According to LDA (VWN), a two-dimensional crystal of As2 Ca1 Ge2 (R-3m) (3L) has a density of states N(E) averaged over approximately E_F ± 0.2 eV of 0.055 states/eV per atom.

At the LDA level, Bi4 Ni1 (P4/nbm) shows a density of states N(E) averaged over approximately E_F ± 0.2 eV of 0.489 states/eV per atom.